According to GGA-PBE, a sheet of TaRe2S5Se (uniaxially strained in-plane by +2.4%, normal to a shortest lattice vector) has a length of lattice vector a of 3.194 Å, a length of lattice vector b of 17.40 Å, a mean nearest-neighbour distance of 2.420 Å, a thickness d from the bottommost to the topmost atom of 3.237 Å, a minimum first-shell coordination distance d_min of Se of 2.538 Å and a longest Se–neighbour distance in the first coordination sphere of 2.578 Å. At the SCAN level, intermetallic Mo6PbSn (space group Pm-3) (lattice fixed to that of Nb6PbSn) shows a calculated band gap Eg of 0.00 eV. According to GLLB-SC, the barium tin titanium oxide Ba2SnTiO6 (space group P4/mmm) ((001) biaxial strain, ε∥ = +4.5%, ε⊥ = 0) has a calculated min. direct gap of 3.484 eV. According to r²SCAN, Zr2V2GeSi (space group P4mm) has a near-Fermi-level density of states (DOS, window half-width ≈ 0.2 eV) of 0.432 states/eV per atom.